GeSi2N4 (space group P2_1/m), (010) surface plane, film 4.4 angstroms in thickness by DFT (PBEsol) -> surface energy 2.72 J/m²
rutile WO2 (space group P4_2/mnm), (100) surface plane, film 5.0 angstroms in thickness by DFT (PBEsol) -> surface energy 2.02 J/m²
TaWN2 (space group P-6m2), (11-20) surface plane, film 7.2 angstroms in thickness by DFT (PBEsol) -> surface energy 2.50 J/m²
Li3Al2GaO6 (space group C2/m), (010) surface plane, film 12.8 angstroms in thickness by PET-OMat-S (machine-learned potential) -> surface energy 1.85 J/m²
NbAs (space group I4_1md), (100) surface plane, film 8.6 angstroms in thickness by DFT-LDA (remark: doubtful: it includes the strain energy of another functional's geometry) -> surface energy 2.68 J/m²
CoCuAl2 (space group Pmn21), (100) surface, 4.1 Å film by DFT-LDA (remark: doubtful: it includes the strain energy of another functional's geometry) -> surface energy 1.91 J/m²
TaNbC2 (space group R-3m), (11-20) surface, 9.4 Å film by DFT-LDA -> surface energy 3.68 J/m²
cubic GaN, (110) surface plane, film 11.1 angstroms in thickness by DFT (PBEsol) -> surface energy 1.95 J/m²
NiFe (space group P-6m2), (11-20) surface plane, film 7.4 angstroms in thickness by DFT (PBE) (remark: doubtful: it includes the strain energy of another functional's geometry) -> surface energy 2.16 J/m²
BaPtAs (space group P213), (001) surface, 6.7 Å film by PET-OMAD-S (machine-learned potential) -> surface energy 0.72 J/m²
Ni3Cd2Sn2 (space group C2/m), (110) surface, 3.9 Å film by DFT (PBE) -> surface energy 0.97 J/m²
CaF2-type CoSi2, (111) surface plane, film 15.5 angstroms in thickness by optB86b-vdW (remark: doubtful: it includes the strain energy of another functional's geometry) -> surface energy 1.71 J/m²
beta-Si3N4, (0001) surface plane, film 4.4 angstroms in thickness by DFT (PBE) -> surface energy 2.78 J/m²; vs expt.: Si3N4 (phase not stated): mean surface energy = 1.8 J/m² (powder, clean, not oxidised)
Mn2InB2 (space group Cmmm), (100) surface, 7.2 Å film by PET-OMat-S (machine-learned potential) -> surface energy 2.11 J/m²
rock-salt ZrN (space group Fm-3m), (001) surface, 6.8 Å film by DFT (PBE) (remark: doubtful: it includes the strain energy of another functional's geometry) -> surface energy 1.34 J/m²
TaNb2CN2 (space group Immm), (001) surface plane, film 9.5 angstroms in thickness by rev-vdW-DF2 (remark: doubtful: it includes the strain energy of another functional's geometry) -> surface energy 2.09 J/m²
PbCdSSe (space group R3m), (11-20) surface plane, film 6.3 angstroms in thickness by DFT (PBE) (remark: doubtful: it includes the strain energy of another functional's geometry) -> surface energy 0.25 J/m²
Cd2AsI (space group R3m), (11-20) surface plane, film 9.0 angstroms in thickness by DFT (PBEsol) -> surface energy 0.21 J/m²
Ta2Si (space group I4/mcm), (101) surface plane, film 3.9 angstroms in thickness by DFT-LDA -> surface energy 2.80 J/m²
Ta2NbN3 (space group Ima2), (010) surface plane, film 8.9 angstroms in thickness by DFT-LDA -> surface energy 3.74 J/m²
t-HfO2, (100) surface plane, film 9.0 angstroms in thickness by DFT-LDA (remark: doubtful: it includes the strain energy of another functional's geometry) -> surface energy 2.08 J/m²
YCd2 (space group P6/mmm), (11-20) surface plane, film 7.4 angstroms in thickness by PET-OMat-S (machine-learned potential) -> surface energy 0.92 J/m²
D019 Mg3Sn, (0001) surface plane, film 7.7 angstroms in thickness by DFT (PBE) -> surface energy 0.54 J/m²
Li4BaN2 (space group I4_1/amd), (110) surface plane, film 4.1 angstroms in thickness by DFT (PBE) (remark: doubtful: it includes the strain energy of another functional's geometry) -> surface energy 1.23 J/m²